VCoSi (space group F-43m), (001)-plane biaxial strain: +3%, cell clamped out of plane
functional: DFT-PBEsol
softest optical mode frequency at q = 0 (negative if unstable): 266.9 1/cm

Cr3MnAs4 (space group P2/m)
functional: MACE-MPA-0 (machine-learned potential)
softest optical mode frequency at q = 0 (negative if unstable): -73.07 1/cm

SrZnH2F2 (space group Cmmm)
functional: PET-MAD-S 1.6+D3(BJ) (machine-learned potential)
softest optical mode frequency at q = 0 (negative if unstable): -910.4 1/cm

ZrS2, ultrathin sheet, ε_biax = -0.75% in plane
functional: SevenNet-l3i5 (machine-learned potential)
softest optical mode frequency at q = 0 (negative if unstable): 162.3 1/cm